DFT-LDA predicts that the (001) surface of ZrNi4As2 (P42/mnm) (9.3 Å film) has a density of electronic states g(E) within roughly 0.2 eV on either side of the Fermi level of 0.829 states/eV per atom. DFT-LDA predicts that the (11-20) surface of LiMoC2 (R-3m) (7.7 Å film) has a density of electronic states g(E) within roughly 0.2 eV on either side of the Fermi level of 0.308 states/eV per atom. PBE+D3(BJ) gives a 2D slab of Hf$_4$SeS$_3$Te$_4$ (P3m1) (1 ML) a density of electronic states g(E) within roughly 0.2 eV on either side of the Fermi level of 0.181 states/eV per atom. GGA-PBE predicts that the (10$\bar{1}$0) surface plane of LiAg (R$\bar{3}$m) (slab thickness = 4.2 Å) has a density of electronic states g(E) within roughly 0.2 eV on either side of the Fermi level of 0.407 states/eV per atom. rev-vdW-DF2 predicts that a 2D slab of MnFeP$_2$S$_6$ (C2) (2-layer-thick film) has a density of electronic states g(E) within roughly 0.2 eV on either side of the Fermi level of 0.759 states/eV per atom, a spin polarization P close to the Fermi level of -1.88 % and a largest local spin magnetic moment μ$_{spin}$ of 3.908 μ_B. LDA (VWN) predicts that a 2D slab of 2H-NbS$_2$ (P6$_3$/mmc) (4-layer-thick film) has a density of electronic states g(E) within roughly 0.2 eV on either side of the Fermi level of 0.858 states/eV per atom. GGA-PBE predicts that a (100)-oriented film of TiNbO$_4$ (film thickness ca. 10 Å, Miller indices {110} in the underlying tetragonal lattice, Se substitution at the outermost O positions) has a density of electronic states g(E) within roughly 0.2 eV on either side of the Fermi level of 0.495 states/eV per atom, a spin polarization P close to the Fermi level of 29.58 % and a largest local spin magnetic moment μ$_{spin}$ of 0.505 μ_B. GGA-PBE predicts that the (11$\bar{2}$0) surface plane of TiCrC$_2$ (R$\bar{3}$m) (slab thickness = 5.9 Å) (remark: doubtful) has a density of electronic states g(E) within roughly 0.2 eV on either side of the Fermi level of 0.582 states/eV per atom. GGA-PBEsol gives hcp Ag a density of electronic states g(E) within roughly 0.2 eV on either side of the Fermi level of 0.279 states/eV per atom and a Fermi-surface average of v$_F$ of 13.37 10⁵ m/s. GGA-PBEsol gives the (111) surface of bcc Fe (Im-3m) (10.5 Å film) a density of electronic states g(E) within roughly 0.2 eV on either side of the Fermi level of 1.168 states/eV per atom, a spin polarization P close to the Fermi level of 21.80 % and a largest local spin magnetic moment μ$_{spin}$ of 2.736 μ_B. GGA-PBE predicts that the (11$\bar{2}$0) surface plane of Fe$_2$SeTe (P$\bar{6}$m2) (slab thickness = 8.0 Å) has a density of electronic states g(E) within roughly 0.2 eV on either side of the Fermi level of 1.349 states/eV per atom, a spin polarization P close to the Fermi level of -41.96 % and a largest local spin magnetic moment μ$_{spin}$ of 2.903 μ_B. PBE+D3(BJ) predicts that a 2D slab of ScNbS$_4$ (P2/m) (2-layer-thick film) has a density of electronic states g(E) within roughly 0.2 eV on either side of the Fermi level of 0.108 states/eV per atom. GGA-PBEsol predicts that CoCu (R$\bar{3}$m) has a density of electronic states g(E) within roughly 0.2 eV on either side of the Fermi level of 0.995 states/eV per atom, a Fermi-surface average of v$_F$ of 3.395 10⁵ m/s, a spin polarization P close to the Fermi level of -65.56 % and a largest local spin magnetic moment μ$_{spin}$ of 1.566 μ_B. DFT-LDA predicts that a (001)-oriented film of TiSi$_2$ (about 9 Å thick, with hafnium in place of the outermost titanium) has a density of electronic states g(E) within roughly 0.2 eV on either side of the Fermi level of 0.569 states/eV per atom. GGA-PBEsol predicts that the (001) surface of LiNiO2 (I41/amd) (8.3 Å film) has a density of electronic states g(E) within roughly 0.2 eV on either side of the Fermi level of 0.496 states/eV per atom. GGA-PBEsol gives the (0001) surface of Li3Ga2 (R-3m) (4.6 Å film) a density of electronic states g(E) within roughly 0.2 eV on either side of the Fermi level of 0.554 states/eV per atom. DFT-LDA predicts that a sheet of 1T-NbSe2 (P-3m1) (4 layers) has a density of electronic states g(E) within roughly 0.2 eV on either side of the Fermi level of 0.560 states/eV per atom. optB88-vdW predicts that the (010) surface of TiNb2CN2 (Imm2) (8.7 Å film) has a density of electronic states g(E) within roughly 0.2 eV on either side of the Fermi level of 0.470 states/eV per atom. optB88-vdW predicts that a (001)-oriented film of CoRu (about 12 Å thick, with aluminum in place of the outermost ruthenium) has a density of electronic states g(E) within roughly 0.2 eV on either side of the Fermi level of 1.367 states/eV per atom, a spin polarization P close to the Fermi level of -13.72 % and a largest local spin magnetic moment μ$_{spin}$ of 1.006 μ_B. GGA-PBEsol gives FeB-type TiSi a density of electronic states g(E) within roughly 0.2 eV on either side of the Fermi level of 0.312 states/eV per atom. GGA-PBEsol predicts that the (11$\bar{2}$0) surface plane of HfVN$_2$ (P$\bar{6}$m2) (slab thickness = 7.3 Å) has a density of electronic states g(E) within roughly 0.2 eV on either side of the Fermi level of 0.661 states/eV per atom. DFT-LDA predicts that rutile VO2 (P42/mnm) has a density of electronic states g(E) within roughly 0.2 eV on either side of the Fermi level of 0.777 states/eV per atom. GGA-PBE gives Li$_2$Ag$_5$ (C2/m) a density of electronic states g(E) within roughly 0.2 eV on either side of the Fermi level of 0.292 states/eV per atom. PBE+D3 predicts that 4H-Cu (P63/mmc) has a density of electronic states g(E) within roughly 0.2 eV on either side of the Fermi level of 0.318 states/eV per atom and a Fermi-surface average of v$_F$ of 9.657 10⁵ m/s. GGA-PBEsol predicts that rock-salt ScS (Fm$\bar{3}$m) has a density of electronic states g(E) within roughly 0.2 eV on either side of the Fermi level of 0.504 states/eV per atom and a Fermi-surface average of v$_F$ of 7.543 10⁵ m/s. GGA-PBEsol predicts that the (110) surface plane of MnFe$_2$Si (Fm$\bar{3}$m) (slab thickness = 7.8 Å) (remark: doubtful) has a density of electronic states g(E) within roughly 0.2 eV on either side of the Fermi level of 0.984 states/eV per atom, a spin polarization P close to the Fermi level of 47.80 % and a largest local spin magnetic moment μ$_{spin}$ of 2.696 μ_B. revPBE predicts that rock-salt LuBi has a density of electronic states g(E) within roughly 0.2 eV on either side of the Fermi level of 0.146 states/eV per atom. rev-vdW-DF2 predicts that the (111) surface plane of Nb (Im$\bar{3}$m) (slab thickness = 7.5 Å) has a density of electronic states g(E) within roughly 0.2 eV on either side of the Fermi level of 1.058 states/eV per atom. PBE+D3(BJ) predicts that Ge2SiC (P3m1) has a density of electronic states g(E) within roughly 0.2 eV on either side of the Fermi level of 0.151 states/eV per atom and a Fermi-surface average of v$_F$ of 4.000 10⁵ m/s. PBE+D3(BJ) predicts that the (10$\bar{1}$0) surface plane of CuBi (P6$_3$/mmc) (slab thickness = 7.5 Å) has a density of electronic states g(E) within roughly 0.2 eV on either side of the Fermi level of 0.291 states/eV per atom. DFT-LDA predicts that the (010) surface of NiCu3 (C2/m) (7.5 Å film) (remark: doubtful) has a density of electronic states g(E) within roughly 0.2 eV on either side of the Fermi level of 0.447 states/eV per atom. GGA-PBE predicts that the (010) surface plane of Nb$_3$AsP$_2$ (Imm2) (slab thickness = 15.2 Å) has a density of electronic states g(E) within roughly 0.2 eV on either side of the Fermi level of 0.474 states/eV per atom.